According to PBEsol at r2SCAN's lattice, the (v<sub>In</sub> + N<sub>P</sub>) complex in cubic InP (F-43m) (q = -3, C3v) has an average distance between the defect N and its 3 neighbouring In atoms in a supercell of 64 lattice sites sampled at a single k-point of 2.116 angstrom.